Calculated properties

Crystal; Symmetry; Functional; Remark; Formation energy [eV/atom]
Al2Si4Se11; P-1, No. 2; r²SCAN+D4; doubtful: it includes the strain energy of another functional's geometry; -0.50
LaHfNO2; Pmma; DFT-r2SCAN; -; -3.10